DFT results

1. beta′-MoO3: rev-vdW-DF2 shortest Mo–X distance (X any atom) 1.744 Å